compound	space group	case	functional	remark	result
AuPt₅V₄	P4/mmm, no. 123	(110)-oriented surface, 5.7 Å thick	r2SCAN	-	mean nearest-neighbour distance 2.606 angstrom; height difference between the highest and lowest nuclei in the film 4.091 angstrom; min. internuclear distance 2.507 angstrom
SnGe₄Se₄Te	R3m, no. 160	(11-20)-oriented surface, 4.0 Å thick	HSE06	-	mean nearest-neighbour distance 2.600 angstrom; height difference between the highest and lowest nuclei in the film 2.155 angstrom; min. internuclear distance 2.519 angstrom
ZnAgAu₆Ba₂	C2/m, no. 12	(010)-oriented surface, 6.9 Å thick	PBEsol	-	mean nearest-neighbour distance 2.670 angstrom; height difference between the highest and lowest nuclei in the film 6.332 angstrom; min. internuclear distance 2.500 angstrom
AgTlO2	R-3m	(10-10) surface, 9.9 Å film	r2SCAN	-	mean nearest-neighbour distance 2.076 angstrom; height difference between the highest and lowest nuclei in the film 9.099 angstrom; min. internuclear distance 1.933 angstrom
InAu₂	Cmc2₁, no. 36	(100)-oriented surface, 4.4 Å thick	PBEsol	doubtful: the cells may differ in a second way, such as a distortion that only some of them made, so their differences needn't come from the stated change	mean nearest-neighbour distance 2.780 angstrom; height difference between the highest and lowest nuclei in the film 3.450 angstrom; min. internuclear distance 2.761 angstrom
CoCeSb₂	P4/nmm, no. 129	(101)-oriented surface, 7.8 Å thick	PBEsol	doubtful	mean nearest-neighbour distance 2.570 angstrom; min. internuclear distance 2.219 angstrom
Zn₄MgSe₄Te	Cm, no. 8	(010)-oriented surface, 8.2 Å thick	HSE06	-	mean nearest-neighbour distance 2.448 angstrom; height difference between the highest and lowest nuclei in the film 6.826 angstrom; min. internuclear distance 2.392 angstrom
Mo₈Ti	C2/m, no. 12	(100)-oriented surface, 6.0 Å thick	r2SCAN	-	mean nearest-neighbour distance 2.567 angstrom; height difference between the highest and lowest nuclei in the film 4.952 angstrom; min. internuclear distance 2.504 angstrom
Bi₃AsSe₂	C2/c, no. 15	(010)-oriented surface, 6.9 Å thick	r2SCAN	-	mean nearest-neighbour distance 2.857 angstrom; height difference between the highest and lowest nuclei in the film 4.803 angstrom; min. internuclear distance 2.787 angstrom
AgPdYMg	F-43m, no. 216	(110)-oriented surface, 12.0 Å thick	r2SCAN	-	mean nearest-neighbour distance 2.851 angstrom; height difference between the highest and lowest nuclei in the film 9.822 angstrom; min. internuclear distance 2.741 angstrom
HgCd₂Te₃	Imm2, no. 44	(010)-oriented surface, 6.9 Å thick	HSE06	-	mean nearest-neighbour distance 2.794 angstrom; height difference between the highest and lowest nuclei in the film 5.012 angstrom; min. internuclear distance 2.786 angstrom
Sc₃SiSe₂	C2/c, no. 15	(010)-oriented surface, 17.2 Å thick	r2SCAN	-	mean nearest-neighbour distance 2.676 angstrom; height difference between the highest and lowest nuclei in the film 15.70 angstrom; min. internuclear distance 2.609 angstrom
Sn₂PdPt₃La₂	P3m1, no. 156	(11-20)-oriented surface, 9.2 Å thick	r2SCAN	-	mean nearest-neighbour distance 2.775 angstrom; height difference between the highest and lowest nuclei in the film 7.013 angstrom; min. internuclear distance 2.649 angstrom
FeCo5Ga6	Immm	(001) surface, 6.0 Å film	r2SCAN	-	mean nearest-neighbour distance 2.437 angstrom; height difference between the highest and lowest nuclei in the film 4.502 angstrom; min. internuclear distance 2.401 angstrom
Na3Bi	P-3c1	(0001) surface, 14.4 Å film	HSE06	-	mean nearest-neighbour distance 3.173 angstrom; height difference between the highest and lowest nuclei in the film 12.51 angstrom; min. internuclear distance 3.133 angstrom
ZnHg₂Cd₂Se₅	I-4m2, no. 119	(100)-oriented surface, 8.5 Å thick	HSE06	-	mean nearest-neighbour distance 2.550 angstrom; height difference between the highest and lowest nuclei in the film 7.037 angstrom; min. internuclear distance 2.428 angstrom
lanthanum(III) selenide	P2₁/m, no. 11	(001)-oriented surface, 8.4 Å thick	HSE06	-	mean nearest-neighbour distance 2.860 angstrom; height difference between the highest and lowest nuclei in the film 6.594 angstrom; min. internuclear distance 2.808 angstrom
Y2CuAs2	P63/mmc	(11-20) surface, 8.1 Å film	r2SCAN	-	mean nearest-neighbour distance 2.642 angstrom; height difference between the highest and lowest nuclei in the film 6.420 angstrom; min. internuclear distance 2.321 angstrom
PbZnF₆	R-3, no. 148	(11-20)-oriented surface, 13.1 Å thick	r2SCAN	-	mean nearest-neighbour distance 2.006 angstrom; height difference between the highest and lowest nuclei in the film 12.80 angstrom; min. internuclear distance 1.936 angstrom
orthorhombic tungsten phosphide	-	(010)-oriented surface, 6.5 Å thick	r2SCAN	-	mean nearest-neighbour distance 2.362 angstrom; height difference between the highest and lowest nuclei in the film 5.019 angstrom; min. internuclear distance 2.315 angstrom
HfYSb	P4/nmm, no. 129	(100)-oriented surface, 8.5 Å thick	r2SCAN	-	mean nearest-neighbour distance 3.050 angstrom; height difference between the highest and lowest nuclei in the film 6.666 angstrom; min. internuclear distance 2.999 angstrom
Ir₂Fe	C2/m, no. 12	(001)-oriented surface, 12.1 Å thick	r2SCAN	not the ground state	mean nearest-neighbour distance 2.605 angstrom; height difference between the highest and lowest nuclei in the film 10.48 angstrom; min. internuclear distance 2.570 angstrom
AlZnZr₂	I4/mmm, no. 139	(100)-oriented surface, 4.3 Å thick	r2SCAN	-	mean nearest-neighbour distance 2.785 angstrom; height difference between the highest and lowest nuclei in the film 2.271 angstrom; min. internuclear distance 2.771 angstrom
cadmium selenide	-	slab cut parallel to the (10-10) plane, ~11 Å thick, outermost Se replaced by Te	PBEsol	-	mean nearest-neighbour distance 2.642 angstrom; distance between the outermost atomic planes 9.848 angstrom; shortest interatomic distance between a substituted site and the remainder of the film 2.691 angstrom